Simulation summary

| Crystal | Case | Theory | Remark | Result |
|---|---|---|---|---|
| the reaction CH3CH2C(O)CCCHCHCH* → CH3CH2C(O)CCCHCHC* + H* on Mo(321) | - | RPBE//rev-vdW-DF2 | - | activation energy from the adsorbed reactant 0.54 eV |
| decomposition of adsorbed CH3CCH2 to adsorbed CH3 and adsorbed CH2C on N/Ti-terminated TiN(100) | - | optB88-vdW//rev-vdW-DF2 | the same calculation in rev-vdW-DF2 missed its lab check | activation energy from the adsorbed reactant 1.54 eV |
| CH3C(C)C(C)CH2* dissociation to CH2C(C)C(C)CH2* + H* at the (0001) surface of ruthenium | - | r2SCAN+rVV10//rev-vdW-DF2 | the same calculation in rev-vdW-DF2 missed its lab check | activation energy from the adsorbed reactant 0.86 eV |
| SiH2I2_ads → SiH2I_ads + I_ads on silicon-terminated tetragonal MoSi2(112) | - | r2SCAN+rVV10//rev-vdW-DF2 | the same calculation in rev-vdW-DF2 missed its lab check | activation energy from the adsorbed reactant 0.22 eV; apparent activation energy relative to the gas-phase reactant -0.43 eV |
| reaction SiC* → C* + Si* on Si-terminated C54-TiSi2(111) | - | optB88-vdW//rev-vdW-DF2 | the same calculation in rev-vdW-DF2 missed its lab check | activation energy from the adsorbed reactant 1.18 eV |
| isomerization of the cyclic adsorbate cyclo[CCCHCHCCHCHCH]* to ring-opened CCHCHCHCCHCHC* on Rh(111) | - | r2SCAN+rVV10//rev-vdW-DF2 | the same calculation in rev-vdW-DF2 missed its lab check; the slab's lower magnetic state isn't used | activation energy from the adsorbed reactant 0.96 eV |
| TaNI* dissociation into TaI* and N* on the N-terminated ε-TaN(10-11) surface | - | rev-vdW-DF2 | this method missed its lab check; the saddle has no imaginary mode on a rigid slab | activation energy from the adsorbed reactant 1.38 eV |
| SiH3I_ads → SiH2I_ads + H_ads on silicon-terminated Mo3Si(110) | - | optB88-vdW//rev-vdW-DF2 | the same calculation in rev-vdW-DF2 missed its lab check; it probably has a faster way to split; the top lies below the separated reactants or products | activation energy from the adsorbed reactant 0.14 eV; apparent activation energy relative to the gas-phase reactant -1.44 eV |
| the reaction IrO* → Ir* + O* on Ir(111) precovered with 7.8 O per nm² | 1.03 nm² cell | rev-vdW-DF2 | this method missed its lab check on clean surfaces' barriers | activation energy from the adsorbed reactant 2.42 eV; transition-state energy relative to that on the clean surface, both referenced to the gas phase 1.92 eV |
| bond scission of adsorbed SiCl3CH3 that gives CH3* and SiCl3* on the Si-terminated (111) surface of CoSi2 | - | rev-vdW-DF2 | this method missed its lab check; a structure isn't fully relaxed | activation energy from the adsorbed reactant 2.00 eV; apparent activation energy relative to the gas-phase reactant 1.59 eV |
| the reaction N(CH3)3* → CH3N(CH2)CH3* + H* on Al-terminated γ-TiAl(110) | - | optB88-vdW//rev-vdW-DF2 | the same calculation in rev-vdW-DF2 missed its lab check | activation energy from the adsorbed reactant 1.64 eV; apparent activation energy relative to the gas-phase reactant 0.52 eV |